| Formula | Symmetry | System | Functional | Result |
|---|---|---|---|---|
| InAl₃P₂As₂ | Pmm2 | - | r2SCAN | distance from arsenic to the furthest atom in its first coordination sphere 2.596 Å |
| In₂GaSb₃ | Pm | [001] axis strained uniaxially by +3% | PBE | lattice parameter a 7.920 Å; unit-cell edge length b 4.565 Å; c-axis length 11.59 Å; density ρ 5.267 g/cm³; ⟨dNN⟩ 2.789 Å; d_min(In–first shell) 2.833 Å |